Calculated properties

| Formula | System | Method | Remark | Ground-state intrinsic atomic orbital (IAO) charge on the silicon atom [e] |
|---|---|---|---|---|
| Si(001) with an overlayer of Si<sub>4</sub>O<sub>5</sub>N<sub>2</sub> | Si atom (bonded to 3 O at 1.61 to 1.64 Å and 1 Si at 2.40 Å; bonded to the added O; 0.3 Å into the Si from the interface) at interstitial O (charge 0; 0.9 Å into the Si from the interface) in a stack | HSE06 | one small model of the interface | 1.48 |